| Formula | Symmetry | System | observed | Functional | Remark | Calculated electronic band gap [eV] |
|---|---|---|---|---|---|---|
| Ag<sub>5</sub>Li<sub>3</sub> | No. 123 | at a pressure of 12 GPa | - | MN15-L | - | 0.00 |
| SrCaMg4O6 | C2/m | +1% biaxial strain in the (001) plane | - | DD-RSH-CAM | - | 6.45 |
| TlPrCdSe<sub>3</sub> | No. 63 | - | - | HSE06 | doubtful | 2.40 |
| Rh<sub>4</sub>NiCu<sub>5</sub> | No. 156 | +1% equibiaxial strain in (0001) | - | LDA | - | 0.00 |
| C<sub>7</sub>H<sub>5</sub>NO<sub>5</sub> | No. 2 | +0.8% equibiaxial strain in (100) | - | HSE06+D3 | - | 3.62 |
| AgNi2VS4 | P-42m | -1% biaxial strain in the (001) plane | - | PBEsol | - | 0.00 |
| Cu<sub>4</sub>CdHgBr<sub>8</sub> | No. 38 | - | - | ωB97X | - | 6.29 |
| N-Nb<sub>2</sub>O<sub>5</sub> | - | -1.2% equibiaxial strain in (001) | Nb2O5 (phase not stated): band gap = 3.4 eV (n-type) | LDA | - | 1.83 |
| Rb<sub>2</sub>LaLuTe<sub>4</sub> | No. 10 | - | - | HSE06 | - | 2.11 |
| C<sub>8</sub>H<sub>10</sub> | No. 14 | at a pressure of 2 GPa | - | DSH | - | 6.59 |
| VCo3 | P63/mmc | -2% biaxial strain in the (10-10) plane | - | HSE06 | - | 0.00 |
| Cu3NbS3Se | R3m | - | - | DD-PBE0 | - | 2.66 |